Calculated properties

compound  case  functional  remark  IR intensity per cell summed over both in-plane directions [km/mol]
hydroxylated α-cristobalite SiO₂(101) (single silanols, 4.9 OH/nm²)  band of the bend of OH bonded to Al (mixed with the symmetric Al-O stretch of OH bonded to Al; skeletal bend at Al bonded to four O; the higher in wavenumber of 2 such; one mode per cell) at the reacting site before the step Al-O-H* + HfCl4 → Al-O-HfCl3* + HCl (earlier: AlMe3 monomer binds at O-H and loses Me as CH4, then H2O replaces the grafted group's Me with OH, releasing CH4 (twice)), lateral cell size 1.6 nm²  DFT-PBEsol  not checked against measurements; less sure, as it couples to atoms that were held; rough, from few k-points  66